Simulation summary

Q: What does HSE06+D3(BJ) give for ordered Hf<sub>0.5</sub>Ti<sub>0.5</sub>S<sub>0.5</sub>Se<sub>1.5</sub> [#6]?
A: The calculated energy gap is 0.5 eV.

Q: What does SevenNet-l3i5 (machine-learned potential) give for a substitutional tellurium impurity at the antimony site (site 3 of 3) in ordered AlAs<sub>0.625</sub>Sb<sub>0.375</sub> [#1] (1 out of 6)?
A: The energy of substitution is -0.4 eV.

Q: What does DFT-LDA give for an atomically thin sheet of PtTeSe<sub>4</sub> [#2] (thickness 1 layer) (remark: doubtful: it includes the strain energy of another functional's geometry)?
A: The enthalpy of formation is 0.0 eV per atom.

Q: What does DFT (PBEsol) give for a Sn<sub>4</sub>AuSb(001) slab [#15] (thickness t = 8.8 Å)?
A: The mean nearest-neighbour (NN) spacing is 2.813 Å, the height difference between the highest and lowest nuclei in the film is 7.112 Å and the closest atom–atom distance is 2.701 Å.

Task: estimate the r2SCAN meta-GGA result for the (10-10) surface of La6InSn2 [P-62m] (22.6 Å film).
Answer: mean nearest-neighbour (NN) spacing 3.266 Å, height difference between the highest and lowest nuclei in the film 20.69 Å and closest atom–atom distance 3.158 Å

Task: estimate the r2SCAN meta-GGA result for a neutral native arsenic interstitial in ordered InP<sub>0.75</sub>As<sub>0.125</sub>Sb<sub>0.125</sub> [#6] (32 atoms per supercell, pure elements as reference) (remark: doubtful).
Answer: formation enthalpy 3.1 eV

Q: What does MACE-MPA-0 (machine-learned potential) give for Ni<sub>2</sub>CoV<sub>3</sub>Si<sub>3</sub> [#156]?
A: The mean atomic volume is 14 Å^3/atom.

Task: estimate the r2SCAN meta-GGA result for substitutional silicon in Pd (1 out of 27).
Answer: energy of substitution -2.0 eV

Q: What does PBE0 give for Na2Li2MgZnTe4 [Cm]?
A: The G<sub>VRH</sub> is 13.38 GPa, the Young's modulus E in the Hill approximation is 34.15 GPa, the highest phonon frequency at q = 0 for the cell used in the calculation is 361.1 cm-1, the Poisson's ratio (Voigt–Reuss–Hill average) is 0.276, the longitudinal acoustic velocity (polycrystalline average) is 3.283 km s⁻¹ and the v<sub>t</sub> (polycrystal) is 1.825 km s⁻¹.

Task: estimate the HSE06 hybrid DFT result for AlPd<sub>5</sub>Mg<sub>2</sub> [#55].
Answer: D(E) averaged from about 0.4 eV below to about 0.4 eV above E<sub>F</sub> 0.178 states/eV per atom

Q: What does DFT (PBEsol) give for a substitutional platinum impurity at the iridium site in Ga<sub>2</sub>Ir<sub>2</sub>LaSr [#164] (1 out of 8)?
A: The energy of substitution is -1.0 eV.

Q: What does r2SCAN meta-GGA give for a neutral Bi vacancy in Cu3BiO4 [Pm-3n] (32-atom cell)?
A: The mean outward relaxation of the nearest neighbours around the defect is 0.050 Å and the max. displacement of host atoms is 0.091 Å.